Calculated properties

According to r²SCAN+U, AgCu2IrCl8 (space group P-1) has a states at the Fermi level of 0.52 per eV per atom.
At the r2SCAN level, ZrPtGe (space group Pnma) shows a states at the Fermi level of 0.067 per eV per atom.
According to r2SCAN, Hf2FeGa (space group P4/mmm) has a states at the Fermi level of 0.43 per eV per atom.
At the r2SCAN level, Zr4GaC3 (space group P63/mmc) shows a states at the Fermi level of 0.18 per eV per atom.